Compound	Symmetry	Theory	Net moment [μB/atom]
RhAl5	I4/mcm	r2SCAN	0.00